DFT results

## iron oxyfluoride in #127
r2SCAN+U results
calculated smallest valence-to-conduction band separation at the same k-point: 2.70 eV

## Cl6FeZr in #149
r2SCAN+U results
calculated smallest valence-to-conduction band separation at the same k-point: 2.78 eV

## manganese(III) fluoride in #15
hybrid DFT (HSE06) results
calculated smallest valence-to-conduction band separation at the same k-point: 2.37 eV
ρ_calc: 3.41 g/cm^3
measured: density 3.701 g/cm³ (monoclinic, VF3 type, powder, 291 K, X-ray diffraction)

## ClNSi in #29
hybrid DFT (HSE06) results
calculated smallest valence-to-conduction band separation at the same k-point: 6.88 eV

## Ni2In-type strontium hydride
r2SCANh results
calculated smallest valence-to-conduction band separation at the same k-point: 4.10 eV
ρ_calc: 3.58 g/cm^3
E_hull (compound itself excluded from the hull): 46 meV per atom
measured: SrH2 (distorted PbCl2 type, Pnma): density 3.27 g/cm³

## MgN5TaTi2 in #8
hybrid DFT (HSE06) results
calculated smallest valence-to-conduction band separation at the same k-point: 2.48 eV

## CaBe2N2 in I4/mcm
hybrid DFT (HSE06) results
calculated smallest valence-to-conduction band separation at the same k-point: 3.83 eV

## BaNiO6PoSr in #216
r2SCAN+U results
calculated smallest valence-to-conduction band separation at the same k-point: 0.06 eV

## BeMgTe4Zn2 in #121
HSEsol results
calculated smallest valence-to-conduction band separation at the same k-point: 2.68 eV
ρ_calc: 5.10 g/cm^3
E_hull (compound itself excluded from the hull): 19 meV per atom

## ILuO4Y2 in #36
hybrid DFT (HSE06) results
calculated smallest valence-to-conduction band separation at the same k-point: 5.58 eV
ρ_calc: 6.47 g/cm^3
E_hull (compound itself excluded from the hull): 35 meV per atom

## AlCdInTe4 in #82
HSEsol results
calculated smallest valence-to-conduction band separation at the same k-point: 1.97 eV
ρ_calc: 5.41 g/cm^3

## FeMnO6Te in #7
r2SCAN+U results
calculated smallest valence-to-conduction band separation at the same k-point: 0.83 eV

## corderoite (Cl2Hg3S2)
hybrid DFT (HSE06) results
calculated smallest valence-to-conduction band separation at the same k-point: 3.14 eV
measured: optical gap 3.2 eV

## B2O5PbZn in #5
hybrid DFT (HSE06) results
calculated smallest valence-to-conduction band separation at the same k-point: 5.22 eV

## Cu2Ge2O7 in C2/m
DFT (r2SCAN) results
calculated smallest valence-to-conduction band separation at the same k-point: 0.69 eV

## Cs2AgAu in Fm-3m
hybrid DFT (HSE06) results
calculated smallest valence-to-conduction band separation at the same k-point: 0.79 eV

## AuCl6Cs2Li in #12
hybrid DFT (HSE06) results
calculated smallest valence-to-conduction band separation at the same k-point: 1.90 eV

## CuZn2GaS4 in I-42m
hybrid DFT (HSE06) results
calculated smallest valence-to-conduction band separation at the same k-point: 2.63 eV

## NaNbO6Te in #146
hybrid DFT (HSE06) results
calculated smallest valence-to-conduction band separation at the same k-point: 3.82 eV

## AsKMn2S in #107
DFT (r2SCAN) results
calculated smallest valence-to-conduction band separation at the same k-point: 1.27 eV

## half-Heusler MgNaP
hybrid DFT (HSE06) results
calculated smallest valence-to-conduction band separation at the same k-point: 2.36 eV

## CsLu5Se8 in #12
hybrid DFT (HSE06) results
calculated smallest valence-to-conduction band separation at the same k-point: 2.19 eV

## double perovskite Ca2InNbO6
DFT (PBE) results
calculated smallest valence-to-conduction band separation at the same k-point: 3.56 eV

## As2Br2K4O7 in #5
hybrid DFT (HSE06) results
calculated smallest valence-to-conduction band separation at the same k-point: 3.19 eV

## half-Heusler BiRhZr
hybrid DFT (HSE06) results
calculated smallest valence-to-conduction band separation at the same k-point: 1.79 eV

## CuCoO(AsO4) in C2/c
DFT (r2SCAN) results
calculated smallest valence-to-conduction band separation at the same k-point: 1.26 eV

## MnO3Tc in #161
PBE+U results
calculated smallest valence-to-conduction band separation at the same k-point: 0.93 eV

## LiScSnO4 in Imma
hybrid DFT (HSE06) results
calculated smallest valence-to-conduction band separation at the same k-point: 4.70 eV

## CrO6V2 in #7
r2SCAN+U results
calculated smallest valence-to-conduction band separation at the same k-point: 0.93 eV

## Li3NaO4Ti in #23
r2SCANh results
calculated smallest valence-to-conduction band separation at the same k-point: 6.42 eV
ρ_calc: 2.56 g/cm^3
E_hull (compound itself excluded from the hull): 96 meV per atom

## H2O4Pu in #7
r2SCAN+rVV10 results
calculated smallest valence-to-conduction band separation at the same k-point: 1.48 eV

## BaCo2O5Sr in #47
r2SCANh results
calculated smallest valence-to-conduction band separation at the same k-point: 1.87 eV
ρ_calc: 5.95 g/cm^3